## Rh-Ir-In compound Rh5IrIn6 (P2/m)
r2SCAN results
electrons per atom (filled shells, Rh 4d): 8.5
band centre from the Fermi level (filled shells, Rh 4d): -2.46 eV
electrons per atom (filled shells, Ir 5d): 8.2
band centre from the Fermi level (filled shells, Ir 5d): -2.71 eV
electrons per atom (filled shells, In 5s): 0.9
band centre from the Fermi level (filled shells, In 5s): -7.03 eV

## Cu-Ag compound Cu4Ag3 (I4/mmm)
r2SCAN results
states at the Fermi level per eV per atom of its element (Cu 3d): 0.095
states at the Fermi level per eV per atom of its element (Ag 4d): 0.044

## Ni2VGe (nickel vanadium germanide) (P4/mmm)
r2SCAN results
magnetisation: 0.59 T
spin polarisation at Fermi level: -7 %

## Rb2Np2O7 (Imma)
r²SCAN shifted to the HSE06 gap results
refractive index at 589 nm (along a): 2.03
refractive index at 589 nm (along b): 2.07
refractive index at 589 nm (along c): 2.04